Task: estimate the hybrid DFT (HSE06) result for Ac3Mg2TcO9 [P-3m1].
Answer: calculated smallest valence-to-conduction band separation at the same k-point 1.46 eV

Q: What does hybrid DFT (HSE06) give for Rb3PrTb2Te6 [C2/m] (remark: 4f levels left out)?
A: The calculated smallest valence-to-conduction band separation at the same k-point is 2.53 eV, the calculated fundamental gap including spin–orbit effects is 1.62 eV and the calculated minimum direct band gap with spin-orbit coupling is 2.41 eV.

Q: What does r2SCAN+rVV10 give for C10H18CoN2O8 [P21/c]?
A: The calculated smallest valence-to-conduction band separation at the same k-point is 1.80 eV.

Q: What does r2SCAN+U give for strontium tantalum molybdenum oxide (Sr2TaMoO6) [P21/c]?
A: The calculated smallest valence-to-conduction band separation at the same k-point is 2.57 eV and the calculated fundamental gap including spin–orbit effects is 2.14 eV.